First-principles data

According to r²SCAN on r²SCAN+rVV10 geometries, an N atom (in C6H18N3Zr; bonded to 2 C and Zr, and to Si of the surface) of reacted Zr(NMe2)4 (split into C6H18FN3Zr (with F from the slab, on O and Si) and C2H6N (on Si)) on α-cristobalite SiO2(101) with 4.9 F per nm² (coverage 0.61 per nm²) (remark: other products may be lower) has a Bader charge on N in the ground state of -1.42 e, a Bader charge of N with the core hole (hole charge included) of -1.28 e and a gain in QTAIM electron population of the adsorbate due to the core hole (exaggerates the charge transfer) of 0.18.

At the optB88-vdW//rev-vdW-DF2 level, HBr on Br-precovered Mo(321) (6.3 Br/nm²) (A = 1.11 nm²) (remark: the same calculation in rev-vdW-DF2 missed its lab check on clean surfaces; it binds differently on the clean surface) shows a shift in adsorption energy vs. the clean surface (positive if weaker) of 0.35 eV.

According to r2SCAN, an In atom (bonded to 5 O; 3.95 Å from the defect) at an O vacancy holding one H (charge +1; as H on metal; the missing O was bonded to 3 In and 1 Zn; nearest metals Zn at 2.0 Å, In at 2.1 Å, In at 2.2 Å, In at 2.8 Å and In at 3.5 Å) in amorphous In-Zn-O with In:Zn = 2:1 (remark: not checked against measurements; a learned potential made the glass; without the cell's charged background, about 0.2 eV higher per unit of positive charge; with the core hole its sign may differ) has an initial-state In 1s binding energy relative to the average for indium in the defect-free film of -0.29 eV and an initial-state ΔBE(In 1s) vs. the same atom without the defect of -0.03 eV.

At the PBEsol on HSE06 geometries level, La on Zr's site next to Ta on Zr's site in monoclinic ZrO2 [P21/c] (charge -1, spin 1/2, about C1 symmetry, nucleus: Zr with 7 O at 2.02 to 2.29 Å, 3.96 Å from the atom with the most spin) (remark: not checked against measurements) shows a C_Q(⁹¹Zr) of -30.6 MHz.

According to HSE06, N-decorated O vacancy near the interface of amorphous HfO2 on amorphous SiO2 (in the amorphous HfO2, 0.3 Å away from interface 1) (remark: one site in one model) has a spin-only total magnetic moment of the supercell, charge state +3 of 0.00 μ_B, a shortest bond distance from the N atom, to a neighbouring O, charge state +3 of 1.211 Å and an atomic charge of N in the intrinsic atomic orbital basis, charge state +3 of -0.08 e.

According to G0W0@ωB97X-D3(BJ)//ωB97X-D3(BJ), gaseous NiClBr (name: bromochloronickel) (remark: not checked against measurements) has an ionization energy of occupied level 7, counted from the highest, degenerate levels grouped of 12.4 eV, an ionization energy of occupied level 8, counted from the highest, degenerate levels grouped of 12.8 eV, an ionization energy of occupied level 9, counted from the highest, degenerate levels grouped of 13.3 eV, an ionization energy of occupied level 10, counted from the highest, degenerate levels grouped of 14.6 eV, an ionization energy of occupied level 11, counted from the highest, degenerate levels grouped of 15.0 eV and an ionization energy of occupied level 12, counted from the highest, degenerate levels grouped of 15.8 eV.

At the DD-PBE0 on HSE06 geometries level, a F–La defect pair (FO–LaHf) in hafnium oxide [Pca21, orthorhombic] (charge -1, spin 1/2, on the O site with 3 Hf at a mean 2.10 Å, about C1 symmetry, nucleus: O with 3 Hf at 2.08 to 2.17 Å and 1 La at 2.77 Å, 2.17 Å from the atom with the most spin) (remark: this charge is never the stable one; the electron may be partly the host's own) shows an isotropic hyperfine parameter a for ¹⁷O of -12.5 MHz, a ¹⁷O anisotropic HFCC A_aniso (A∥ = A_iso + 2A_aniso) of -5.62 MHz, a ¹⁷O nuclear quadrupole coupling e²Qq/h of 1.55 MHz and a spin density integrated over the atom's Voronoi cell of 0.071 electrons.

At the r2SCAN level, a Zn atom (bonded to 5 O; 2.83 Å from the defect) at interstitial H (charge -1; as a hydroxyl; nearest metals In at 2.6 Å, In at 2.6 Å, Zn at 2.8 Å, In at 2.9 Å and Zn at 3.1 Å) in a-InGaZnO (In:Ga:Zn = 2:1:2) (remark: not checked against measurements; a learned potential made the glass; it may ionize in a larger cell; metals trap two of the electrons, and in HSE06 such forms are almost never as stable as charge +1; without the cell's charged background, about 0.2 eV higher per unit of positive charge; with the core hole its sign may differ) shows an initial-state Zn 1s binding energy relative to the average for zinc in the defect-free film of -0.47 eV and an initial-state ΔBE(Zn 1s) vs. the same atom without the defect of -0.17 eV.